First-principles data

1. PdTiNi2Ge2 (space group P-6m2): MS-B86bl calculated bandgap energy 0.00 eV
2. Cu4ZnHgGe2S2Se6 (space group Cm, no. 8), +3% biaxial strain in the (001) plane: r2SCAN volume per atom 22.4 Å3/atom